compound  space group  system  method  remark  calculated smallest direct gap [eV]  experiment
TiO2  P3_121, No. 152  -0.5% uniaxial strain along [11-20]  PBE0  -  5.932  unstrained TiO2 (anatase, I41/amd): smallest direct gap = 3.5 eV
SiSn  P6_3mc, No. 186  -  GGA-PBEsol  doubtful: the gap is so narrow that the bands may be crossed or inverted  0.035  -